Computed values

[PBEsol] Ge2Sb2Se2Te2S (Cm) (remark: doubtful: it includes the strain energy of another functional's geometry): E_f = -0.11 eV atom⁻¹
[AM05] ordered Ga₀.₅Al₀.₅P (#8) (remark: doubtful: it includes the strain energy of another functional's geometry): E_f = -0.46 eV atom⁻¹
[PBE] ordered PdGe₀.₅Si₀.₅ (#31) (remark: doubtful: it includes the strain energy of another functional's geometry): E_f = -0.48 eV atom⁻¹
[PBEsol] KNaAlGaTe₄ (#23): E_f = -0.66 eV atom⁻¹
[optB88-vdW] rock salt ZrN (#225) (remark: doubtful: it includes the strain energy of another functional's geometry): E_f = -1.99 eV atom⁻¹ [expt.: formation enthalpy = -87 kcal/mol, or -1.89 eV/atom (298 K)]
[PBE] GaAlAsSb (#6): E_f = -0.25 eV atom⁻¹
[r²SCAN] VMn2AlO6 (R3) (remark: not the ground state; doubtful: it includes the strain energy of another functional's geometry): E_f = -2.50 eV atom⁻¹
[MACE-MPA-0 (machine-learned potential)] BaScGeSi (#38): E_f = -0.48 eV atom⁻¹